We ran transition-state theory on rev-vdW-DF2//r²SCAN+rVV10 on the etch step (*Ge)(*GeH)(*Si)Si(OH) + HF(g) → (*Ge)(*Si)SiF(OH) + *GeH2 (HF breaking the Si-Ge dimer bond) on Si₀.₅Ge₀.₅(100) with each Si–Ge dimer capped by OH at Si and H at Ge, alternating sides along the row (at the Si that starts bonded to O at 1.66, Si at 2.36, Ge at 2.40 and Ge at 2.46 Å, whose 2.46 Å bond breaks, 1.22 nm² cell) (remark: r2SCAN+rVV10 missed its lab check on barriers; one random arrangement of the alloy) and found that its log10(r/s⁻¹) for barrier crossing per vacant site from the gas at 1 Torr and 25 °C is -11.4, its log10(r/s⁻¹) for barrier crossing per vacant site from the gas at 1 Torr and 250 °C is -5.3, its log10(r/s⁻¹) for barrier crossing per vacant site from the gas at 1 Torr and 600 °C is -2.0, its log10 of the rate constant in s⁻¹ for reaction from the adsorbed state at 25 °C is -10.9, its log10 of the rate constant in s⁻¹ for reaction from the adsorbed state at 250 °C is -0.7 and its log10 of the rate constant in s⁻¹ for reaction from the adsorbed state at 600 °C is 4.7. When the etch step (*Si)GeH2F + H2O(g) → *SiH + GeH2F(OH)(g) (H2O breaking the last Ge-Si back bond) on slab of Si(111) whose top-layer atoms are each capped with one H (1.15 nm² cell) is calculated with transition-state theory on HSE06-D3(BJ)//r²SCAN+rVV10 with a CCSD(T) cluster correction (remark: r2SCAN+rVV10 missed its lab check on barriers), the log10(r/s⁻¹) for barrier crossing per vacant site from the gas at 1 Torr and 25 °C is -25.5, the log10(r/s⁻¹) for barrier crossing per vacant site from the gas at 1 Torr and 250 °C is -13.6, the log10(r/s⁻¹) for barrier crossing per vacant site from the gas at 1 Torr and 600 °C is -7.1, the log10 of the rate constant in s⁻¹ for reaction from the adsorbed state at 25 °C is -19.5 and the log10 of the rate constant in s⁻¹ for reaction from the adsorbed state at 250 °C is -6.3. We ran transition-state theory on r²SCAN+rVV10 on the etch step (*O)2SiF2 + CHF3(g) → (*O)SiF3 + *OCHF2 (CHF3 breaking the Si-O back bond; once the site has reacted with 1 HF) on amorphous SiO2 with 4.1 OH per nm² (at the Si that starts bonded to F at 1.57, F at 1.58, O at 1.60 and O at 1.61 Å, whose 1.61 Å bond breaks, 1.45 nm² cell) (remark: this method missed its lab check on barriers; one patch of a glass that a learned potential made; one site of one small amorphous model; the saddle may be that of another motion; the surface is metastable, as it has a lower form) and found that its log10(r/s⁻¹) for barrier crossing per vacant site from the gas at 1 Torr and 25 °C is -31.6, its log10(r/s⁻¹) for barrier crossing per vacant site from the gas at 1 Torr and 250 °C is -17.5, its log10(r/s⁻¹) for barrier crossing per vacant site from the gas at 1 Torr and 600 °C is -9.8, its log10 of the rate constant in s⁻¹ for reaction from the adsorbed state at 25 °C is -27.4, its log10 of the rate constant in s⁻¹ for reaction from the adsorbed state at 250 °C is -10.7 and its log10 of the rate constant in s⁻¹ for reaction from the adsorbed state at 600 °C is -1.8. We ran transition-state theory on RPBE//r²SCAN+rVV10 on the reaction H2S(g) → SH* + H* (dissociative adsorption) at the two atoms of one dimer (bare Ge and bare Ge) on otherwise H-saturated Ge(001)(2×1) (2.56 nm² cell) (remark: r2SCAN+rVV10 missed its lab check on barriers) and found that its log10(rate/s⁻¹) per free site from the gas at 1 Torr, 300 °C is 1.4, its log10(rate/s⁻¹) per free site from the gas at 1 Torr, 400 °C is 1.6, its log10(rate/s⁻¹) per free site from the gas at 1 Torr, 500 °C is 1.7 and its log10 of the rate constant in s⁻¹ from the adsorbed state at 300 °C is 10.0.